## a single W adatom on Pd(111)
DFT-PBEsol results
remark: the same calculation in r2SCAN+rVV10 missed its lab check on barriers
hopping barrier along the easiest diffusion direction: 0.060 eV

## single W adatom on a pseudomorphic W monolayer on Ta(110)
r2SCAN+rVV10 results
remark: not checked against measurements; the added element's arrangement is assumed
hopping barrier along the easiest diffusion direction: 1.197 eV

## single Rh adatom on Rh(111) with 1/4 ML of adsorbed Cl
DFT-PBEsol results
remark: not checked against measurements; the added element's arrangement is assumed
hopping barrier along the easiest diffusion direction: 0.456 eV

## one adsorbed Ru atom on the bare (100) surface of MgO
DFT-PBEsol results
remark: the same calculation in r2SCAN+rVV10 missed its lab check on barriers
hopping barrier along the easiest diffusion direction: 0.568 eV

## a single Cu adatom on Co(0001) with Ta in a quarter of its top layer
RPBE results
remark: not checked against measurements; the added element's arrangement is assumed
hopping barrier along the easiest diffusion direction: 0.382 eV

## a single Ru adatom on bare NiSi(010), in the setting Pnma, whose b is the shortest axis
rev-vdW-DF2 results
remark: the same calculation in r2SCAN+rVV10 missed its lab check on barriers; probably depends on the cell's size; the thin slab distorts; the surface is metastable, as it has a lower form
hopping barrier along the easiest diffusion direction: 1.893 eV
hopping diffusion barrier along the second easiest direction: 3.364 eV

## Ti(0001) with a single Ti adatom
RPBE results
remark: the same calculation in r2SCAN+rVV10 missed its lab check on barriers
hopping barrier along the easiest diffusion direction: 0.081 eV

## a single Ir adatom on Mo(110)
DFT-PBEsol results
remark: the same calculation in r2SCAN+rVV10 missed its lab check on barriers
hopping barrier along the easiest diffusion direction: 0.811 eV

## homoepitaxial Pt adatom on Pt(111) under 1.5% biaxial compressive strain
r2SCAN+rVV10 results
remark: not checked against measurements; the program warned about an electronic state
hopping barrier along the easiest diffusion direction: 0.342 eV

## single W atom adsorbed on Cu(100)
r2SCAN+rVV10 results
remark: this method missed its lab check on barriers; functionals disagree on its spin
hopping barrier along the easiest diffusion direction: 0.665 eV
Ea (exchange mechanism, adatom with surface atom): 0.700 eV

## a single Re adatom on W(110)
DFT-PBEsol results
remark: the same calculation in r2SCAN+rVV10 missed its lab check on barriers
hopping barrier along the easiest diffusion direction: 1.047 eV

## one adsorbed Pt atom on the bare (100) surface of TiN
RPBE results
remark: the same calculation in r2SCAN+rVV10 missed its lab check on barriers; the program warned about an electronic state
hopping barrier along the easiest diffusion direction: 0.145 eV

## single In atom adsorbed on Ru(0001)
RPBE results
remark: the same calculation in r2SCAN+rVV10 missed its lab check on barriers
hopping barrier along the easiest diffusion direction: 0.050 eV

## one adsorbed Ni atom on the bare (10-10) surface of AlN
DFT-PBEsol results
remark: the same calculation in r2SCAN+rVV10 missed its lab check on barriers; functionals disagree on its spin
hopping barrier along the easiest diffusion direction: 0.197 eV
hopping diffusion barrier along the second easiest direction: 1.541 eV

## isolated Cu atom on a single WSe₂ layer
DFT-PBEsol results
remark: the same calculation in r2SCAN+rVV10 missed its lab check on barriers
hopping barrier along the easiest diffusion direction: 0.265 eV

## homoepitaxial Ir adatom on Ir(111) under 3% biaxial compressive strain
r2SCAN+rVV10 results
remark: not checked against measurements
hopping barrier along the easiest diffusion direction: 0.313 eV

## single Cu adatom on 4H-SiC(0001), with one H on each top Si atom
rev-vdW-DF2 results
remark: the same calculation in r2SCAN+rVV10 missed its lab check on barriers
hopping barrier along the easiest diffusion direction: 0.037 eV

## isolated Fe atom on a single MoS₂ layer
r2SCAN+rVV10 results
remark: this method missed its lab check on barriers
hopping barrier along the easiest diffusion direction: 0.775 eV